DFT results

Within PBE, a free-standing 2D crystal of WMoSe4 (tungsten molybdenum selenide) (-1.6% biaxial strain in its plane) is found to have a calculated smallest direct gap of 1.519 eV.